First-principles data

ordered NbAs0.25P0.75 (C2) / GGA-PBE / N(E) within ~0.4 eV of EF: 0.282 states/eV per atom
MnGa2Se4 (I-42m) / DFT-LDA / magnetic moment per atom: 0.00 μB/atom
ordered In0.5Ga0.5Sb (P3m1) / r2SCAN+D3(BJ) / GH: 25.83 GPa / Hill-averaged Young's modulus: 65.84 GPa / elastic stiffness coefficient c11: 84.01 GPa / elastic stiffness coefficient c12: 34.43 GPa / elastic stiffness coefficient c13: 23.36 GPa / elastic stiffness coefficient c33: 108.5 GPa
Ni3PtSiGe3 (Pm), (001) biaxial strain, ε = -0.8% / PET-OMat-S (machine-learned potential) / average volume per atom: 14.0 Å³ per atom
Ga6P5As (C222) / GFN1-xTB (tight binding) / bulk elastic modulus: 67 GPa
Al2NP (R3m), +2.4% equibiaxial strain in (0001), other strain components zero / DFT-LDA / theoretical band-gap energy: 0.00 eV
PdMg (Pm-3m), fixed MgAu cell / GGA-PBE / mean nearest-neighbor separation: 2.860 Å / ⟨d⟩ from the Pd site to its 8 NNs: 2.860 Å
Ga2Al2NSb3 (P-4m2) / MACE-MPA-0 (machine-learned potential) (remark: doubtful: it relaxed to a cell whose proportions differ from the given one's by over 8%) / bulk elastic modulus: 56 GPa
InNbO4 (Cmmm) / GGA-PBE / mass per unit volume: 5.924 g/cm3 / mean nearest-neighbor separation: 2.018 Å / lattice parameter a: 6.813 Å / b: 7.079 Å / unit-cell parameter c: 3.158 Å / ⟨d⟩ from the Nb site to its 6 NNs: 2.010 Å
NbLuBa2O6 (P4/mmm), P4/mmm atomic arrangement with 33% mixed pairs / CHGNet 0.3.0 (machine-learned potential) / E − E(Fm-3m ordering): 70.66 meV atom⁻¹
ordered ZrSe1.5S0.5, sheet / GGA-PBEsol / electron affinity (EA): 5.29 eV
Al3MnO6 (R3) / r²SCAN / magnetic moment per atom: 0.40 μB/atom
SnO2 (P6_3mc), +4.5% equibiaxial strain in (0001), other strain components zero / PBE+D3(BJ) / E_strain: 56.13 meV atom⁻¹ / average in-plane stress (tensile positive): 14.00 GPa
MoTaN2 (R-3m) / GGA-PBE / mass per unit volume: 12.03 g/cm3 / mean nearest-neighbor separation: 2.183 Å / lattice parameter a: 3.148 Å / unit-cell parameter c: 14.71 Å / ⟨d⟩ from the Ta site to its 6 NNs: 2.173 Å
Al4TeSeS2, sheet / r²SCAN / direction-averaged hole mass mh (harmonic mean): 0.243 m_e
FeRuBi2O6 (R3) / PBE+U / N(E) within ~0.2 eV of EF: 0.460 states/eV per atom / near-EF spin polarization: -65.57 % / maximum atom-resolved spin moment: 4.084 Bohr magnetons